Simulation summary

YScGe2 (Amm2) | DFT (PBEsol) | polycrystalline transverse sound velocity: 3.222 km s⁻¹ | Debye temperature derived from elastic moduli: 389.2 K